Simulation summary

With r²SCAN on r²SCAN+rVV10 geometries, we obtain for a surface Hf atom (bonded to 6 O, and to F of the adsorbate; 1.1 Å below the adsorbate-free surface's top heavy atom) beside reacted BF3 (split into BF2 (on Hf and O) and F (on Hf)) on bare monoclinic HfO2(001) (coverage 0.95 per nm²) (remark: the surface is metastable, as it has a lower form; other products may be lower) a ground-state partial charge on Hf from Bader analysis of 2.66 e and a Bader charge on Hf in the core-hole state, including the charge of the hole of 2.80 e.